Compound; Functional; Shortest adsorbate-to-substrate C–Ir bond distance [Å]; r_max(C–C), adsorbate-internal bonds [Å]; Longest C-H bond length in the adsorbate [Å]
cyclo[CCHCHCHCH] adsorbed on Ir(211); rev-vdW-DF2; 1.99; 1.49; 1.10